At the r2SCAN level, cubic SrPdSi (P213, #198) shows a volume of 23 Å³ per atom.
According to r2SCAN, monoclinic FeAl2Ge (P21/c, #14) has a density of 5.04 g/cm³ and a cohesive energy of 4.00 eV/atom.
At the r²SCAN+rVV10 level, the cubic NaCuTe (100) surface (F-43m, #216) shows a surface energy of 0.3 J/m².
According to HSE06, rhombohedral ordered Sr0.5Ca0.5S (R-3m, #166) has a computed band gap of 3.4 eV.
According to r2SCAN, trigonal YGa3N4 (P3m1, #156) has a volume of 12 Å³ per atom.
At the r2SCAN level, monoclinic Sr3BiMn2Ti2O12 (Cc, #9) shows a volume of 12 Å³ per atom.
At the r²SCAN+rVV10 level, triclinic Ge5C2F2 (P-1, #2) shows a density of 4.52 g/cm³, an energy above competing phases of 85 meV/atom, a cohesive energy of 4.82 eV/atom and a states at Fermi level of 0.02 per eV per atom.
At the r²SCAN+rVV10 level, PmScSiO5 (C2/c) shows an energy of formation of -3.6 eV per atom.
According to r²SCAN+U, monoclinic NiFe3O5F (C2, #5) has a shear modulus of 77 GPa and a Young's modulus of 204 GPa.
According to r²SCAN+rVV10, CaMg3Cd2Bi4 (P2/m) has a net moment of 0.0 μB per atom.
According to r²SCAN+rVV10, the monoclinic TeS2 (40-1) surface (C2, #5) has a surface energy of 0.2 J/m².
According to r2SCAN, the tetragonal MgMn2Ga (112) surface (I4/mmm, #139) has a surface energy of 1.1 J/m².
According to r2SCAN, tetragonal FeNi2Cu (P4/mmm, #123) has a volume of 11 Å³ per atom.
According to r2SCAN, hexagonal Ni4AlSi3 (P-6m2, #187) has a volume of 12 Å³ per atom.
At the r²SCAN+U level, Sr3Ti2TcO9 (C2/m) shows a largest atomic moment of 1.55 μB, a magnetisation of 0.00 T and a lead of parallel spins over the best other order of -75 meV per magnetic atom.
According to r2SCAN, Mn7Ga3Al2 (P4/mmm) has a net moment of 0.0 μB per atom.